Simulation summary

crystal, symmetry, system, functional, remark, result
CsCl-type CoGa, -, uniaxial strain ε = -1% along [001], SG4, "doubtful: the average over energy may be far from the value at the Fermi level itself, and can even change the other way", electronic density of states near the Fermi level (within about 0.2 eV) 0.685 states/eV per atom; mean magnitude of the group velocity on the Fermi surface 2.690 10⁵ m/s
monoclinic Si4Ge3Sn, Cm, -3% (001) biaxial strain, DFT (r2SCAN), -, electronic density of states near the Fermi level (within about 0.2 eV) 0.024 states/eV per atom; strain energy 19.12 meV atom⁻¹; avg. in-plane stress (+ = tension) -4.507 GPa